Al3InP4 [No. 215], Ag substitutional on In (Ag_In), atomically ordered alloy / HSE06 hybrid DFT / nearest-neighbor Ag-P distance (charge state -2): 2.47 angstrom / off-center distance of the Ag dopant, charge state -2: 0.01 angstrom